DFT results

Mg_{Zn} (4-fold site) in Co3Zn2O8 (P63mc) (1-in-4 replacement) was studied in r2SCAN meta-GGA, where its net spin magnetization integrated over the cell equals 6.001 μ_B and its largest atomic spin magnetic moment equals 0.688 μ_B.